DFT results

Task: estimate the DFT (r2SCAN) result for GeNbNi2 (space group No. 225).
Answer: theoretical VBM–CBM gap 0.00 eV

Task: estimate the hybrid DFT (HSE06) result for KBa4Bi3O (space group I4/mcm).
Answer: theoretical Eg (direct) 1.42 eV, ρ_calc 5.92 g/cc and ΔE vs. competing phases -29 meV per atom

Q: What does DFT (r2SCAN) give for Fe6Ge4LiZn2 (space group No. 191) (remark: the magnetic order is undecided)?
A: The magnetic moment is 0.00 μ_B/atom.

Q: What does PBEsol+DMFT at 600 K with a fixed double counting give for filled skutterudite LaFe4As12 (space group Im-3)?
A: The DMFT magnetic-ion character of the band-edge states (lesser of the two edge values, 0 if there is no gap or a broad band defines it) is 0.0 %.

Q: What does r²SCANh give for O6Sr2TaTl (space group No. 148)?
A: The theoretical VBM–CBM gap is 3.80 eV.

Task: estimate the r²SCAN+rVV10 result for BiTe2Th (space group No. 164).
Answer: ρ_calc 7.39 g/cc, ΔE vs. competing phases 88 meV per atom, cohesive energy per atom 4.46 eV per atom and DOS at EF 0.18 per eV per atom

Q: What does DFT (r2SCAN) give for Ge2MoNaO6 (space group No. 2)?
A: The volume is 11.8 Å^3/atom.

Task: estimate the r²SCAN+U result for F2Mn (space group No. 2).
Answer: magnetic moment 1.11 μ_B/atom

Q: What does r²SCANh give for CuKO2 (space group No. 63)?
A: The magnetic moment is 0.00 μ_B/atom.

Q: What does r²SCAN+rVV10 give for LuAuTe2 (space group C2/m)?
A: The ρ_calc is 7.60 g/cc, the ΔE vs. competing phases is 157 meV per atom and the cohesive energy per atom is 4.15 eV per atom.

Q: What does hybrid DFT (HSE06) give for La4N2S3 (space group No. 58)?
A: The theoretical VBM–CBM gap is 1.93 eV.

Task: estimate the DFT (r2SCAN) result for CsF5K4 (space group No. 139).
Answer: volume 20.9 Å^3/atom

Q: What does hybrid DFT (HSE06) give for O5Sc2Tc (space group No. 12)?
A: The E_f is -2.91 eV per atom.

Q: What does DFT (r2SCAN) give for LiMgRhCl6 (space group P2/c)?
A: The theoretical VBM–CBM gap is 2.09 eV.

Task: estimate the DFT (r2SCAN) result for MgSc5 (space group No. 166).
Answer: magnetic moment 0.70 μ_B/atom

Task: estimate the DFT (PBE) result for AsI3K6 (space group No. 164).
Answer: E_f -0.98 eV per atom